{"formula": "BaSrPb2O6", "sg": "Pmc21", "case": "(100) surface", "xc": "r²SCAN", "remark": "may be polar", "surface energy [J/m²]": 0.87}
{"formula": "VTaC", "sg": "P2/m", "case": "(001) surface plane", "xc": "r²SCAN+rVV10", "surface energy [J/m²]": 3.23}
{"formula": "CsI2F", "sg": "P4/mmm", "case": "(112) surface plane", "xc": "r²SCAN+rVV10", "surface energy [J/m²]": 0.20}
{"formula": "LiCaZn", "sg": "C2/m", "case": "(201) surface", "xc": "r²SCAN", "surface energy [J/m²]": 0.64}
{"formula": "Bi2TeO6", "sg": "P2_1/c", "case": "(111) surface plane", "xc": "r²SCAN", "surface energy [J/m²]": 0.90}
{"formula": "RuNb4", "sg": "C2/m", "case": "(100) surface plane", "xc": "r²SCAN", "surface energy [J/m²]": 2.61}
{"formula": "Cu3Au-type InZr3", "case": "(100) surface plane", "xc": "r²SCAN+rVV10", "surface energy [J/m²]": 1.92}
{"formula": "AgCu4Sr", "sg": "Cmmm", "case": "(131) surface plane", "xc": "r²SCAN", "surface energy [J/m²]": 1.05}